First-principles data

[DFT-PBEsol] Sn3Sb2 in Pn-3m: lattice constant a = 7.057 Å, density = 5.665 g/cm³, mean distance to the nearest neighbour = 3.056 Å, shortest distance from Sb to its first shell of neighbours = 3.056 Å, longest distance from Sb to its first shell of neighbours = 3.056 Å
[Stillinger-Weber (force field)] Cd4HgS2Te3 in Cm, +2% biaxial strain in the (100) plane: volume = 31 Å³/atom
[MACE-MPA-0 (machine-learned potential)] intermetallic Fe₃RuPtNi in P3m1 (remark: not the ground state): volume = 13 Å³/atom
[MACE-MPA-0 (machine-learned potential)] Mn3Ge in Pm-3m: volume = 12 Å³/atom
[DFT-PBE] CoSb2 in Pa-3 (remark: without LO-TO splitting): top optical phonon = 210 cm-1
[RPBE] BaMgF₂Br₂ in Cm, at the lattice parameters of BaMgF₂Cl₂ (remark: doubtful): hole mass (harmonic mean over directions) = 1.108 m_e
[rigid-ion Morse (force field)] barium tin zirconium oxide Ba₂SnZrO₆ in P4/mmm: elastic constant C44 = 89.40 GPa
[r2SCAN+D3(BJ)] Si₅C₇ in Cm, ε_biax = +1% in the (010) plane, all other strains zero: density of states within about 0.4 eV of the Fermi level = 0.089 states/eV per atom